Calculated properties

We ran HSE06 on the (100) surface of CuIrS2 (P2/m) (5.9 Å film) and found that its CBM depth below vacuum is 3.10 eV.
We ran LDA on a sheet of ZrPtSSe3 (Cm) (1 layer) (remark: doubtful) and found that its CBM depth below vacuum is 4.95 eV.
When a neutral Mn-site vacancy (VMn) in a sheet of TiMn2S6 (periodic cell with 27 atoms) is calculated with HISS (remark: doubtful), the CBM depth below vacuum is 5.86 eV.
We ran optB88-vdW on InGa3N3As(010) surface (#8) (7.0 Å slab) and found that its CBM depth below vacuum is 4.72 eV.
When the (100) surface of MgSeO3 (Pnma) (11.8 Å film) is calculated with PBEsol, the CBM depth below vacuum is 3.47 eV.
When a sheet of Ca2PbBr6 is calculated with HSE06, the CBM depth below vacuum is 3.21 eV.
We ran r²SCAN+D3(BJ)-ATM on YScCS(11-20) surface (#160) (3.6 Å slab) and found that its CBM depth below vacuum is 1.89 eV.
When an ultrathin sheet of ordered Zr0.5Ti0.5S2 is calculated with HSE06, the CBM depth below vacuum is 5.45 eV.
When KAuSe(010) surface (#63) (16.3 Å slab) is calculated with optB86b-vdW, the CBM depth below vacuum is 2.64 eV.
When ordered Ba0.5Sr0.5Te(110) surface (#123) (10.2 Å slab) is calculated with PBEsol, the CBM depth below vacuum is 2.74 eV.
We ran r²SCAN+D3(BJ) on an ultrathin sheet of VTeI (#11) (2-layer slab) and found that its CBM depth below vacuum is 4.56 eV.
We ran PBEsol on CaAgF3(11-20) surface (#161) (11.9 Å slab) and found that its CBM depth below vacuum is 3.67 eV.
When the (110) surface of YSc2In2N5 (I4/mmm) (7.0 Å film) is calculated with vdW-DF3-opt2, the CBM depth below vacuum is 3.81 eV.
When an ultrathin sheet of CdCl2-type cobalt chloride (#166) (2-layer slab) is calculated with r²SCAN+SOC, the CBM depth below vacuum is 5.40 eV.
When InGa2Al2P5(010) surface (#8) (3.9 Å slab) is calculated with PBEsol, the CBM depth below vacuum is 3.81 eV.
When strontium zinc oxide(100) surface (#62) (14.5 Å slab) is calculated with PBEsol (remark: doubtful: the cells may differ in a second way, such as a distortion that only some of them made, so their differences needn't come from the stated change), the CBM depth below vacuum is 4.18 eV.